DFT results

[transition-state theory on r²SCAN+rVV10] amorphous Si3N4 with 4.3 NH2 and 4.3 NH per nm², reaction [C5H7O2]* + HfCp(NMe2)3 → NMe2* + [C5H7O2]Hf(C5H5)(NMe2)2 (HfCp(NMe2)3 = (cyclopentadienyl)tris(dimethylamido)hafnium) at a full inhibitor layer of acetylacetone (enol) (bound by Hacac + NH2* → C5H7O2* + NH3; 3.4 per nm²), less one molecule per cell,, 1.16 nm² cell, gas at 10 Pa (remark: not checked against measurements; from a constrained structure, not a true saddle; its edge-sharing tetrahedra may be unusually reactive; one patch of a glass that a learned potential made; the slab has a lower form; with estimated vibrations): log10 of the prefactor of the reaction from the adsorbed state in s⁻¹ (250 °C) = 11.0, log10 of the rate constant of the reaction from the adsorbed state in s⁻¹ (250 °C) = -30.5